DFT results

| formula | symmetry | measured | method | result |
|---|---|---|---|---|
| Mg2SiO4 | Imm2, no. 44 | Mg2SiO4 (forsterite, Pnma): density 3.2 g/cm³ | DFT-r2SCAN | ρ 3.28 g/cm³; decomposition energy (negative if stable) 251 meV/atom; atomisation energy per atom 5.61 eV atom⁻¹ |
| MoVO5 | P4/n, no. 85 | - | r2SCAN+U | ρ 4.01 g/cm³; decomposition energy (negative if stable) 19 meV/atom |
| InTiF4 | Pnma | - | r2SCAN+U | ρ 4.07 g/cm³; decomposition energy (negative if stable) 15 meV/atom |
| CaTiRhAgBi3 | Pm | - | DFT-r2SCAN | ρ 8.70 g/cm³; decomposition energy (negative if stable) 71 meV/atom; atomisation energy per atom 3.60 eV atom⁻¹; total DOS at the Fermi energy 0.17 per eV per atom |